Simulation summary

[HSE06] PdIn6 (P4/mmm), neutral In-on-Pd antisite, 28-atom cell, Pd-rich (remark: doubtful: it includes the strain energy of another functional's geometry): defect formation enthalpy ΔHf = 2.10 eV
[HSE06] Fr4ClBr3 (Pm-3m), Te substituting for Br, 1 in 12: calculated widest band gap in the vicinity of the Fermi level = 2.290 eV, calculated E_LUMO − E_HOMO = 1.199 eV, net spin magnetic moment per cell = 1 μB
[HSE06] titanium trisulfide, neutral S antisite on the Ti site (S_Ti) in a sheet, 32-atom supercell, Ti-rich conditions: defect formation enthalpy ΔHf = 8.94 eV
[r2SCAN] intermetallic Sc4Cu3Ag3 (No. 38): formation energy per atom = -0.23 eV atom⁻¹
[SevenNet-l3i5 (machine-learned potential)] Mg5Ag6Al (C2/m), neutral Mg-on-Ag antisite (next to 6 Ag, 2 Al and 6 Mg), 24-atom cell, from the pure elements: defect formation enthalpy ΔHf = 0.35 eV
[PBEsol] intermetallic La3Ir(100) slab (No. 62), 7.3 Å thick film: DOS near EF (about ±0.2 eV) = 1.208 states/eV per atom
[PBEsol] intermetallic In8Ga (No. 139): mean atomic volume = 24.8 Å³ per atom
[PBEsol] TaCrB4 (P6/mmm), (11-20) surface, 4.6 Å film: magnetic moment = 0.02 Bohr magnetons per atom
[PBEsol] manganese palladium phosphide (MnPdP) (No. 129), neutral vacant Pd site (Va_Pd), 24-site supercell: DOS near EF (about ±0.4 eV) = 0.539 states/eV per atom, DOS spin polarization near EF = -29.12 %, net spin magnetic moment per cell = 14.79 μB, highest spin magnetic moment among all atomic sites = 1.878 μB
[r2SCAN] WCr3Al2C2 (P3m1): calculated E_gap = 0.00 eV
[HSE03] palladium zinc silicide (Pd6ZnSi) (No. 139), (100) surface, 6.1 Å thick film (remark: doubtful): DOS near EF (about ±0.2 eV) = 0.560 states/eV per atom
[PBEsol] intermetallic ScZrTiAl (No. 129), neutral vacant Zr site (Va_Zr), 32-site supercell, all Δμ = 0 relative to the elemental phases: defect formation enthalpy ΔHf = 2.61 eV